Computed values

formula, space group, case, functional, remark, magnetic moment [μB/atom]
Co3PtPd2, -, "(100) thin film, about 11 Å thick (on the ordered crystal's own axes), with Cu for the outermost Pd", GGA-PBEsol, -, 1.02
LaCu2F6, C2/m, -, r²SCAN, -, 0.11
Co3PtNi2, C2/m, "(100) surface, 11.4 Å film", r²SCAN, -, 1.27
MnAuO3, P21/m, "(100) surface, 17.8 Å film", r²SCAN, not the ground state, 0.70